Simulation summary

With r²SCAN, we obtain for an In atom (with a share of the trapped electrons; neighbours O at 2.07, 2.14, 2.15 and 2.61 Å; nearest metal Ga at 2.65 Å; 1.69 Å from the defect) at an O vacancy with one H 3.2 Å away (charge -1; as H on metal; the missing O was bonded to 1 In and 2 Ga; the metals nearest to the vacant site are In at 1.7 Å, Ga at 1.7 Å, Ga at 2.2 Å, Ga at 2.6 Å and Ga at 3.5 Å) in a-InGaO (In:Ga = 1:1) (remark: not checked against measurements; a learned potential made the glass; metals trap two of the electrons, and in HSE06 such forms are almost never as stable as charge +1; includes a lasting rearrangement of the glass; without the cell's charged background, about 0.2 eV higher per unit of positive charge; with the core hole its sign may differ) an initial-state ΔBE(In 1s) vs. the In mean in the defect-free film of 0.14 eV and an initial-state In 1s core-level binding energy shift relative to the same atom in the defect-free structure of 0.11 eV.

With r²SCAN, we obtain for an In atom (bonded to 5 O; to 6 O without the defect; 2.99 Å from the defect) at an O vacancy (charge +2; the missing O was bonded to 2 In and 1 Zn; nearest metals In at 2.1 Å, Zn at 2.4 Å, In at 3.0 Å, Zn at 3.0 Å and In at 3.2 Å) in a-InZnO (In:Zn = 2:1) (remark: not checked against measurements; a learned potential made the glass; includes a lasting rearrangement of the glass; without the cell's charged background, about 0.2 eV higher per unit of positive charge; with the core hole its sign may differ) an initial-state ΔBE(In 1s) vs. the In mean in the defect-free film of 0.30 eV and an initial-state In 1s core-level binding energy shift relative to the same atom in the defect-free structure of 0.26 eV.